DFT results

surface obtained by adsorbing 0.9 HF per nm² on the bare (101) face of anatase TiO2, 1.16 nm² cell by rev-vdW-DF2//r2SCAN+rVV10 => shift of the vacuum level from the unmodified surface (against the potential deep in the slab) 0.08 eV
gas-phase dissociative electron attachment e⁻ + Zr(NMe2)2(OH) → Zr(NMe2)(OH)⁻ + NMe2 by ωB97M-V//ωB97X-D3(BJ) (remark: not checked against measurements) => thermochemical threshold energy at 0 K 3.44 eV
a-InGaZnO (In:Ga:Zn = 1:1:4), O atom (bonded to 2 Ga and 1 Zn at 1.82 to 1.92 Å), defect-free, quenched sample 2 by r²SCAN (remark: such values missed their lab check; a learned potential made the glass) => quadrupole coupling C_Q of ¹⁷O 4.64 MHz, field-gradient asymmetry η 0.47
gas-phase reaction Ni(CO)3(CNMe) → Ni(CO)2(CNMe) + CO, CNMe: methyl isocyanide by CCSD(T)//PBE0-D3(BJ) => bond dissociation enthalpy at 298 K 125.4 kJ/mol
amorphous Al2O3, reaction Al-O + H2 → Al-H + H-O of one molecule with one Al-O bond, at one 1.78 Å bond picked as typical, with the attacked Al bonded to 5 O, and the leaving O to 3 Al at angles of 129° and 136° to the bond by r2SCAN on r2SCAN+rVV10 geometries (remark: the same calculation in r2SCAN+rVV10 missed its lab check on reaction energies; a learned potential made the glass; other bonds change too; the search is unsure in glasses with a metal; the attacked bond doesn't fully break) => reaction energy (from the free gas and the empty glass, negative if favourable) 1.92 eV
α-cristobalite SiO2(101) with 4.9 single silanols per nm², N atom (in C6H18HfMgN3O; bonded to 2 C, Hf and Mg) of the adsorbed product of the step Mg-O-H* + Hf(NMe2)4 → Mg-O-Hf(NMe2)3* + HNMe2 (earlier: MgCp2 binds at O-H and loses Cp as CpH, then H2O replaces the grafted group's Cp with OH, releasing CpH), coverage 0.61 per nm² by r2SCAN on r2SCAN+rVV10 geometries (remark: the product may have lower forms) => Bader charge of N (ground state) -1.36 e, Bader charge of N (with the core hole, counting its charge) -1.24 e, adsorbate's gain of Bader electrons with the core hole (which overstates the charge transfer) 0.06
tetragonal (P42/nmc) ZrO2 with Al on 6.25% of the cation sites and compensating vacancies on 1.56% of the O sites, with the dopants filling adjacent cation planes in turn, normal to the polar phase's b axis, stress-free, Zr30Al2O63 cell by r2SCAN+rVV10 => volume per cation site 33.02 Å³
a-InGaZnO (In:Ga:Zn = 2:1:1), Zn atom (bonded to 5 O; to 4 O without the defect; 2.77 Å from the defect) at interstitial H (charge +1; as a hydroxyl; nearest metals Ga at 2.5 Å, In at 2.6 Å, In at 2.6 Å, Zn at 2.8 Å and In at 2.9 Å) by r²SCAN (remark: such values missed their lab check; a learned potential made the glass) => quadrupole coupling C_Q of ⁶⁷Zn -27.8 MHz, field-gradient asymmetry η 0.82
indium gallium zinc oxide (P2/m), pair made of a vacant Ga site and Al replacing Ga, Ga and Zn ordered in rows, charge -3 by r²SCAN (remark: such values missed their lab check, which had only other elements) => initial-state Zn 2p binding-energy shift from the perfect crystal (one atom 2.5 Å from the defect's centre) -1.26 eV, initial-state Zn 2p binding-energy shift from the perfect crystal (one atom 2.8 Å from the defect's centre) -1.15 eV, initial-state Ga 2p binding-energy shift from the perfect crystal (one atom 3.4 Å from the defect's centre) -1.38 eV, initial-state Ga 2p binding-energy shift from the perfect crystal (one atom 3.5 Å from the defect's centre) -0.94 eV, initial-state Zn 2p binding-energy shift from the perfect crystal (one atom 4.2 Å from the defect's centre) -1.28 eV, initial-state Zn 2p binding-energy shift from the perfect crystal (one atom 4.3 Å from the defect's centre) -0.67 eV
restructured amorphous Si3N4 surface bearing NH2 and NH following uptake of 6.9 HF per nm², 1.16 nm² cell by r2SCAN+rVV10 (remark: a rebuilt layer, which a real surface needn't reach; from a provisional projection; one patch of a glass that a learned potential made) => mean ICOHP of the intact back bonds to Si before the modification (surface N bonded to 1 H of the added atoms) -7.94 eV, mean ICOHP of the intact back bonds to Si after the modification (surface N bonded to 1 H of the added atoms) -8.40 eV
gas-phase reaction MoF5(NCO) → MoF5 + NCO by a collision-limit estimate on ωB97M(2)//PBE0-D3(BJ) (remark: not checked against measurements) => log10 of an upper bound on the high-pressure rate constant in s⁻¹ (200 °C) -7.2, log10 of an upper bound on the high-pressure rate constant in s⁻¹ (300 °C) -2.5, log10 of an upper bound on the high-pressure rate constant in s⁻¹ (400 °C) 0.7
Al7BN8 (Cm), W on Al's site, an ordered alloy, on the 4b site with 4 N neighbours at a mean 1.90 Å by r²SCAN (remark: this charge state isn't settled) => Bader charge of the W atom (defect charge 0) 1.53 e, Bader charge of the W atom (defect charge -2) 0.53 e